Calculated properties

compound  symmetry  method  remark  result
LaFeAl2O6  P4/mmm  r²SCAN  not the ground state  crystallographic density D_x 5.663 g/cm³; average nearest-neighbor distance 1.981 angstrom; unit-cell edge length a 3.706 angstrom; unit-cell edge length c 7.360 angstrom; ⟨d⟩ from the Fe site to its 12 NNs 2.578 angstrom
Ta3WS6  R3  GGA-PBEsol  -  crystallographic density D_x 8.934 g/cm³; average nearest-neighbor distance 2.420 angstrom; unit-cell edge length a 5.668 angstrom; unit-cell edge length c 18.42 angstrom; ⟨d⟩ from the Ta site to its 6 NNs 2.453 angstrom